Crystal  Symmetry  Case  measured  Theory  Remark  Result
Mn2SSe  P-6m2  +2% uniaxial strain along [1-100]  -  HSE03  -  net moment 0.00 μB per atom
B2 MgAg  -  -1.5% biaxial strain in the (111) plane  -  vdW-DF-C09  -  lowest optical phonon at the zone centre (negative if imaginary) 214.8 cm⁻¹
β-quartz SiO2  -  +1.5% uniaxial strain along [1-100], other dimensions held  -  non-SCC DFTB (tight binding)  -  energy relative to the unstrained cell 1.895 meV/atom; uniaxial stress, positive in tension 3.119 GPa
VReSTe3  P3m1  -  -  rVV10  -  calculated band gap 0.00 eV
hafnium vanadium carbide (HfV4C3)  P6_3/mmc  +2% uniaxial strain along [0001]  -  optB88-vdW  -  calculated band gap 0.00 eV
InGaAsP  Cm  -  -  SCAN  -  mean electron mass 0.05 electron masses
K2Zn3P2Br2  Ima2  -  -  PBE  -  calculated smallest direct gap 2.256 eV
magnesium zinc telluride (Mg3ZnTe4)  P-43m  -2% biaxial strain in the (111) plane  -  PBE0@PBE  -  calculated smallest direct gap 3.279 eV
BaNi2PAs  P4mm  spins alternating (110) planes  -  TPSS  -  net moment 0.00 μB per atom
Pb3F5I  Cmc21  -  -  r²SCAN  -  hole mass (harmonic mean over directions) 1.640 m_e
hafnium selenide (HfSe2)  P6_3mc  -  HfSe2 (P-3m1): density 7.46 g/cm³  PBE+D3(BJ)  -  density 7.564 g/cm³; mean distance to the nearest neighbour 2.666 Å; lattice constant a 3.716 Å; lattice constant c 12.35 Å; mean distance from the Se site to its 3 nearest neighbours 2.667 Å
mercury barium copper oxide (HgBa2CuO4)  P4/mmm  +3% biaxial strain in the (001) plane  -  r²SCAN  -  density of states within about 0.2 eV of the Fermi level 0.099 states/eV per atom; energy relative to the unstrained cell 16.16 meV/atom; mean in-plane stress, positive in tension 4.501 GPa
hafnium titanium nitride (HfTi7N8)  P2/m  -  -  PBEsol  -  density 6.773 g/cm³; mean distance to the nearest neighbour 2.103 Å; lattice constant a 5.205 Å; lattice constant b 3.004 Å; lattice constant c 9.959 Å; β of the conventional cell 99.94 °
Mg4AsCl5  P-62m  -  -  PBEsol  -  mean electron mass 0.30 electron masses
Fe2CoPt3Ni2  Pmm2  -  -  MACE-MPA-0 (machine-learned potential)  -  energy of formation -0.17 eV per atom
Sn2GeSi5  Cm  -  -  SCAN  doubtful: it includes the strain energy of another functional's geometry  energy of formation 0.15 eV per atom
In2AlAs3  P3m1  -2% uniaxial strain along [1-100]  -  PBEsol  -  mean transverse strain 0.569 %
Ir-Al compound IrAl2  P4/mmm  +1.5% uniaxial strain along [110]  -  MACE-MPA-0 (machine-learned potential)  -  energy relative to the unstrained cell 1.406 meV/atom; uniaxial stress, positive in tension 1.752 GPa
magnesium telluride (MgTe)  P6_3mc  -  MgTe (wurtzite, P63mc): density 3.86 g/cm³ (calculated density)  PBE  -  density 3.660 g/cm³; mean distance to the nearest neighbour 2.818 Å; lattice constant a 4.605 Å; lattice constant c 15.01 Å; mean distance from the Te site to its 4 nearest neighbours 2.818 Å
Na2GaAlO4  Pc  -  -  SevenNet-0 (machine-learned potential)  -  volume 13.2 Å³ per atom
delta-TiN  -  +1.5% uniaxial strain along [110], other dimensions held  -  WC  -  density of states within about 0.2 eV of the Fermi level 0.413 states/eV per atom; mean Fermi velocity 7.153 10⁵ m/s
titanium zirconium sulfide (TiZr2S6)  -  two-dimensional structure  -  PBEsol  -  ionization potential 6.15 eV
niobium sulfide (NbS2)  -  two-dimensional structure, +1% biaxial strain in its plane  -  PBE  doubtful: it includes the strain energy of another functional's geometry  energy relative to the unstrained cell -5.710 meV/atom
CdHgPCl  Pmm2  -  -  PBEsol+D3  doubtful  hole mass (harmonic mean over directions) 0.478 m_e
magnesium zinc telluride (MgZn2Te3)  Cm  +3% uniaxial strain along [100], other dimensions held  -  r²SCAN  -  energy relative to the unstrained cell 6.273 meV/atom; uniaxial stress, positive in tension 2.159 GPa
cubic perovskite CsHgF3  Pm-3m  -  -  WC  -  calculated band gap 0.52 eV
TaNbAsP  P3m1  -  -  PBE  -  volume 16.8 Å³ per atom
Al-Mo compound AlMo  Cmmm  on the lattice of TiMo  -  PBE  -  mean distance to the nearest neighbour 2.675 Å; mean distance from the Al site to its 14 nearest neighbours 2.931 Å
Li2HfN2  P-3m1  -  -  PBE  -  calculated band gap 1.96 eV
Ag2In2GeS6  Cc  -  band gap 1.96 eV (monoclinic)  HSEsol  -  calculated smallest direct gap 1.850 eV
strontium zirconium titanium oxide (Sr3ZrTi2O9)  P4/mmm  -1.5% biaxial strain in the (001) plane  -  PET-OMAD-S (machine-learned potential)  -  volume 12.3 Å³ per atom
Mn-Co-Ni compound Mn2CoNi  Pmmm  -1.5% biaxial strain in the (001) plane, other dimensions held  -  PBEsol  -  net moment 0.00 μB per atom